Computed values

| Compound | Case | Theory | Remark | EB(Hf 4f7/2) (adsorbate-free surface E_vac = 0, calibrated to one experimental line) [eV] |
|---|---|---|---|---|
| bare a-HfO2 | surface Hf atom (bonded to 5 O, and to Cl of the adsorbate; 1.7 Å below the adsorbate-free surface's top heavy atom) beside reacted HfCl4 (split into Cl3Hf (on Hf and O) and Cl (on Hf)), coverage 0.84 per nm² | r2SCAN ΔSCF on r2SCAN+rVV10 geometries | its lab check passed, but had no case like this; one small patch, and a learned potential made the glass; its calibration, in a metal, may not carry over; other products may be lower; less sure for a transition metal in a compound | 22.05 |